First-principles data

compound & space group & system & theory & calculated band-gap energy [eV] \\
\hline
Cd4Hf3SnO12 & P-1 & +3% uniaxial strain along [001], other dimensions held & r2SCAN meta-GGA & 2.58 \\
Al7P2N3Sb2 & Cm, No. 8 & - & HSE06 hybrid DFT & 0.00 \\
BaRuO4 & I41/a, No. 88 & in the CaRuO4 lattice & DFT (PBEsol) & 0.17 \\
MnBiAsO5 & P-1, No. 2 & - & HSE06 hybrid DFT & 3.78 \\
PdAu2InBi & P3m1, No. 156 & - & DFT-LDA & 0.00 \\
Hf2BiAs & R-3m, No. 166 & - & AM05 & 0.00 \\
ordered Hg0.5Zn0.5Se & Cm, No. 8 & ε_[11-20] = +0.75%, uniaxial & HSE06 hybrid DFT & 0.73 \\
La2PbI2 & R-3m, No. 166 & (001) biaxial strain, ε∥ = +1%, ε⊥ = 0 & GW (G₀W₀@r2SCAN) & 0.68 \\